Simulation summary

[r2SCAN meta-GGA] Ti5CoC5 (P4/nmm): density = 5.24 g/cm³, cohesive energy = 6.88 eV/atom, states at Fermi level = 0.247 per eV per atom
[DFT (PBEsol)] Al₄Fe₃Li (I4/mmm): density = 4.95 g/cm³, energy above competing phases = 28 meV/atom, states at Fermi level = 0.80 per eV per atom
[r2SCAN+U] NbNi₃O₆ (P2₁/c): density = 5.73 g/cm³, energy above competing phases = 57 meV/atom
[r2SCAN meta-GGA] FeO₆RuSr₂ (Fm3̄m): density = 5.89 g/cm³, energy above competing phases = -36 meV/atom